Calculations on Be migration by the interstitial mechanism in NbN in P-6m2 with r2SCAN meta-GGA yield a Bader atomic charge of beryllium in the transition-state configuration of 1.28 e, a transition-state beryllium magnetic moment of 0 Bohr magnetons, a relaxation volume at the saddle point of 12.2 Å³ and a d_min(Be-N) at the TS of 1.40 Å.
Calculations on Be migration by the vacancy mechanism in W in Im-3m (on W's site, paired with a vacancy of W) with r2SCAN meta-GGA yield a Bader atomic charge of beryllium in the transition-state configuration of 1.12 e, a transition-state beryllium magnetic moment of 0 Bohr magnetons, a relaxation volume at the saddle point of -9.5 Å³ and a d_min(Be-W) at the TS of 2.67 Å.
Calculations on (100) cleavage through a layer of substitutional Be on Mo sites in Mo in No. 229 (Γ_Be = 2.52 nm⁻² (1 per 4 primitive 2D cells), cell charge q = 0, cleavage between atomic planes spaced by 1.58 Å, pre-cleavage state with Be in the host) with r2SCAN meta-GGA (remark: r2SCAN probably overstates the clean faces' magnetism) yield a Bader charge on Be of 0.72 e, a closest Be-Mo contact of 2.723 Å and an elongation along the sheet normal of -0.07 Å.
With r2SCAN meta-GGA, we obtain for Be diffusing by the vacancy mechanism in Ir in No. 225 (Ir-site substitutional–vacancy pair, vacancy also on the Ir site) a Bader charge on Be in the most stable configuration of 1.62 e, a local magnetic moment on Be in the most stable configuration of 0 Bohr magnetons, a defect-induced volume change upon relaxation, lowest-energy state of -8.9 Å³ and a shortest Be–Ir interatomic distance in the most stable configuration of 2.65 Å.
With r2SCAN meta-GGA, we obtain for interstitial Be in NiSi in Pnma a Bader charge on Be of 1.57 e, a magnetic moment on the Be atom of 0 Bohr magnetons, an Ω_rel of 8.2 Å³, a closest Be-Si contact of 2.13 Å and a closest Be-Ni contact of 2.15 Å.
With r2SCAN meta-GGA, we obtain for Be migration by the vacancy mechanism in Cu in Fm-3m (on Cu's site, paired with a vacancy of Cu) a Bader atomic charge of beryllium in the transition-state configuration of 1.36 e, a transition-state beryllium magnetic moment of 0 Bohr magnetons, a relaxation volume at the saddle point of -5.6 Å³ and a d_min(Be-Cu) at the TS of 2.23 Å.
With r2SCAN meta-GGA, we obtain for Be migration by the interstitial mechanism in WN in Pm-3m a Bader atomic charge of beryllium in the transition-state configuration of 1.54 e, a transition-state beryllium magnetic moment of 0 Bohr magnetons, a relaxation volume at the saddle point of 8.3 Å³, a d_min(Be-N) at the TS of 1.97 Å and a d_min(Be-W) at the TS of 2.03 Å.
With r2SCAN meta-GGA, we obtain for interstitial Be diffusion in NiSi2 in No. 225 a Bader atomic charge of beryllium in the transition-state configuration of 1.56 e, a transition-state beryllium magnetic moment of 0 Bohr magnetons, a relaxation volume at the saddle point of 12.6 Å³, a d_min(Be-Si) at the TS of 2.02 Å and a d_min(Be-Ni) at the TS of 2.13 Å.